Calculated properties

1. Zn₂ScTe₃F in P-6m2: DFT (PBE) (remark: doubtful) D(E) averaged from about 0.2 eV below to about 0.2 eV above EF 0.139 states/eV per atom
2. Pt₂TiSe₆ in P-3m1: DFT (PBEsol) D(E) averaged from about 0.2 eV below to about 0.2 eV above EF 0.272 states/eV per atom